Calculated properties

crystal  symmetry  system  theory  defect formation energy at mid-gap [eV]
paralstonite barium calcium carbonate  -  Ca-site La (LaCa), Δμ at the growth limit of lowest defect ΔH_f  r²SCAN with HSE06 band edges  0.30
ZnBeSi2P4  I-4  Si-site As (AsSi), Wyckoff 2d, x = 0, y = 0.5, z = 0.75, most favourable chemical potentials for this defect  r²SCAN with HSE06 band edges  0.93